Calculated properties

Q: What does r2SCAN on HSE06 geometries give for Ge on the Al site complexed with Hf on the Al site in alpha-Al2O3 (charge -1, spin 1/2, about C3 symmetry, nucleus: O with 3 Al at 1.81 to 1.91 Å and 1 Ge at 2.01 Å, 2.01 Å from the atom with the most spin, mean of 3 alike) (remark: in a test radical the isotropic part was over 25% off the all-electron value)?
A: The ¹⁷O isotropic hyperfine coupling constant is -48.2 MHz and the ¹⁷O dipolar hyperfine coupling T (A∥ = a_iso + 2T) is -10.5 MHz.

Q: What does HSE06 give for F on O's site next to N on O's site in monoclinic ZrO2 (P21/c) (charge +1, spin 1/2, on the O site with 3 Zr at a mean 2.09 Å and the O site with 3 Zr at a mean 2.09 Å, about C1 symmetry, nucleus: O with 3 Zr at 2.05 to 2.19 Å, 2.8 Å from the atom with the most spin) (remark: this charge is never the stable one)?
A: The ¹⁷O isotropic hyperfine coupling constant is -9.61 MHz, the ¹⁷O dipolar hyperfine coupling T (A∥ = a_iso + 2T) is -5.15 MHz, the e²qQ/h for ¹⁷O is -0.74 MHz, the asymmetry parameter of the electric-field-gradient (EFG) tensor is 0.46, the Voronoi spin population of the atom is 0.031 electrons and the net s-electron spin within the atom's projector augmented-wave sphere is 0.001 electrons.

Task: estimate the r2SCAN on HSE06 geometries result for Tc on the Si site in α-quartz SiO2 (P3_221, trigonal) (charge -1, spin 2, about C2 symmetry, nucleus: O with 2 Si at 1.60 to 1.61 Å, 3.98 Å from the atom with the most spin, mean of 2 alike) (remark: in a test radical the isotropic part was over 25% off the all-electron value).
Answer: ¹⁷O isotropic hyperfine coupling constant -0.91 MHz and ¹⁷O dipolar hyperfine coupling T (A∥ = a_iso + 2T) -0.23 MHz

Task: estimate the r2SCAN on HSE06 geometries result for Si on the Hf site complexed with a missing O atom in o-HfO2 (Pca2_1, orthorhombic) (charge -3, spin 1/2, on the O site with 3 Hf at a mean 2.10 Å, about C1 symmetry, nucleus: O with 3 Hf at 2.04 to 2.10 Å, 2.89 Å from the atom with the most spin) (remark: the electron may be partly the host's own; in a test radical the isotropic part was over 25% off the all-electron value).
Answer: ¹⁷O isotropic hyperfine coupling constant -9.75 MHz and ¹⁷O dipolar hyperfine coupling T (A∥ = a_iso + 2T) -3.78 MHz

Task: estimate the HSE06 result for Cu on the Y site in cubic Y2O3 (charge 0, spin 1, on the Y site with 6 O at a mean 2.28 Å, about S6 symmetry, nucleus: O with 1 Cu at 2.13 Å and 3 Y at 2.28 to 2.32 Å, 2.13 Å from the atom with the most spin, mean of 6 alike).
Answer: ¹⁷O isotropic hyperfine coupling constant -22.2 MHz, ¹⁷O dipolar hyperfine coupling T (A∥ = a_iso + 2T) -13.7 MHz, e²qQ/h for ¹⁷O -4.85 MHz, asymmetry parameter of the electric-field-gradient (EFG) tensor 0.12, Voronoi spin population of the atom 0.164 electrons and net s-electron spin within the atom's projector augmented-wave sphere 0.006 electrons

Q: What does HSE06 give for C on the O site complexed with Ga on the Hf site in HfZrO4 (Pc, monoclinic) (polar orthorhombic phase, Hf and Zr in alternate (001) planes, charge 0, spin 1/2, on the O site with 2 Hf and 1 Zr at a mean 2.11 Å, about C1 symmetry, nucleus: O with 1 Ga at 1.95 Å and 2 Zr at 2.02 to 2.10 Å, 2.96 Å from the atom with the most spin) (remark: this charge is never the stable one)?
A: The ¹⁷O isotropic hyperfine coupling constant is -7.94 MHz, the ¹⁷O dipolar hyperfine coupling T (A∥ = a_iso + 2T) is -2.65 MHz, the Voronoi spin population of the atom is 0.017 electrons, the net s-electron spin within the atom's projector augmented-wave sphere is 0.001 electrons and the l = 1 component of the spin population in the atom's PAW sphere is 0.011 electrons.

Q: What does r2SCAN on HSE06 geometries give for Si on Hf's site next to interstitial H in HfSiO4 (I41/amd) (charge +2, spin 1/2, about C1 symmetry, nucleus: O with 1 Si at 1.61 Å and 2 Hf at 2.11 to 2.26 Å, 2.61 Å from the atom with the most spin) (remark: in a test radical the isotropic part was over 25% off the all-electron value)?
A: The ¹⁷O isotropic hyperfine coupling constant is -5.51 MHz and the ¹⁷O dipolar hyperfine coupling T (A∥ = a_iso + 2T) is -10.2 MHz.

Q: What does PBEsol on HSE06 geometries give for Mg on Ge's site in α-quartz GeO2 (P3121) (charge +2, spin 2, about C1 symmetry, nucleus: O with 1 Ge at 1.82 Å and 1 Mg at 2.13 Å, 3.07 Å from the atom with the most spin, mean of 3 alike) (remark: a lower, rearranged state exists; the ground state is unsure; another electronic state than HSE06's)?
A: The ¹⁷O isotropic hyperfine coupling constant is -6.99 MHz, the ¹⁷O dipolar hyperfine coupling T (A∥ = a_iso + 2T) is -22.2 MHz, the e²qQ/h for ¹⁷O is -8.05 MHz and the Voronoi spin population of the atom is 0.754 electrons.

Q: What does DD-PBE0 on HSE06 geometries give for Mn on Ti's site in anatase TiO2 (I41/amd) (charge -2, spin 5/2, about D2d symmetry, nucleus: O with 2 Ti at 1.83 to 1.91 Å and 1 Mn at 2.05 Å, 2.05 Å from the atom with the most spin, mean of 4 alike)?
A: The ¹⁷O isotropic hyperfine coupling constant is -9.02 MHz, the ¹⁷O dipolar hyperfine coupling T (A∥ = a_iso + 2T) is -0.71 MHz, the e²qQ/h for ¹⁷O is -0.76 MHz and the Voronoi spin population of the atom is 0.038 electrons.

Task: estimate the PBEsol on HSE06 geometries result for Zn on Ga's site next to Zn on Ga's site in β-Ga2O3 (C2/m) (charge -1, spin 1/2, on the Ga site with 4 O at a mean 1.84 Å and the Ga site with 4 O at a mean 1.84 Å, about Cs symmetry, nucleus: O with 1 Ga at 1.97 Å and 2 Zn at 1.99 Å, with the most spin).
Answer: ¹⁷O isotropic hyperfine coupling constant -32.5 MHz, ¹⁷O dipolar hyperfine coupling T (A∥ = a_iso + 2T) -91.5 MHz, e²qQ/h for ¹⁷O -7.13 MHz and Voronoi spin population of the atom 0.604 electrons

Task: estimate the r2SCAN on HSE06 geometries result for Nb on the Mg site in rock-salt MgO (charge +1, spin 1, about D4h symmetry, nucleus: O with 6 Mg at 2.08 to 2.11 Å, 4.7 Å from the atom with the most spin, mean of 8 alike) (remark: in a test radical the isotropic part was over 25% off the all-electron value).
Answer: ¹⁷O isotropic hyperfine coupling constant -0.52 MHz and ¹⁷O dipolar hyperfine coupling T (A∥ = a_iso + 2T) -0.16 MHz

Q: What does DD-PBE0 on HSE06 geometries give for Mo on the Ti site in tetragonal SrTiO3 (I4/mcm, tetragonal) (charge 0, spin 1, about C4h symmetry, nucleus: O with 1 Ti at 1.88 Å, 1 Mo at 2.02 Å and 4 Sr at 2.78 to 2.80 Å, 2.02 Å from the atom with the most spin, mean of 2 alike) (remark: some of the distortion may be the host's own)?
A: The ¹⁷O isotropic hyperfine coupling constant is 3.40 MHz, the ¹⁷O dipolar hyperfine coupling T (A∥ = a_iso + 2T) is 0.96 MHz, the e²qQ/h for ¹⁷O is -1.45 MHz and the Voronoi spin population of the atom is 0.053 electrons.